DFT results

DFT-HSE06 run on Tl2BaHgSe4 (I222, orthorhombic) finished: calculated minimum direct band gap = 2.09 eV
DFT-PBE run on dipotassium hexafluoromanganate (K2MnF6) (Fm-3m, cubic) finished: calculated minimum direct band gap = 2.75 eV
DFT-HSE06 run on NaBF4 (Pmn21) finished: calculated minimum direct band gap = 10.25 eV, density ρ = 2.40 g/cm^3, energy relative to the most stable decomposition products = -188 meV per atom [measured: NaBF4 (Cmcm): density = 2.47 g/cm³ (293.15 K)]
DFT-HSE06 run on AgIn3As2S2 (P-4m2, tetragonal) finished: calculated minimum direct band gap = 0.64 eV
DFT-PBE run on lutetium scandium oxide (LuScO3) (R-3, rhombohedral) finished: calculated minimum direct band gap = 4.53 eV
r2SCAN+U run on CrO (P4/mbm) finished: calculated minimum direct band gap = 1.57 eV
r2SCAN+U run on brownmillerite La2Co2O5 finished: calculated minimum direct band gap = 2.49 eV
DFT-HSE06 run on Cs6La2I7Br5 (P1, triclinic) finished: calculated minimum direct band gap = 4.51 eV
DFT-r2SCAN run on BaNi(CO3)2 (R-3c, rhombohedral) finished: calculated minimum direct band gap = 2.99 eV
DFT-HSE06 run on Tl7O2F3 (Cm, monoclinic) finished: calculated minimum direct band gap = 1.51 eV
DFT-HSE06 run on K2Y4Cu4Se9 (C2/m, monoclinic) finished: calculated minimum direct band gap = 1.76 eV
r2SCANh run on Hg2Mo2O7 (P-1, triclinic) finished: calculated minimum direct band gap = 3.21 eV, calculated band gap in the presence of spin-orbit coupling = 3.21 eV, density ρ = 7.03 g/cm^3, energy relative to the most stable decomposition products = 17 meV per atom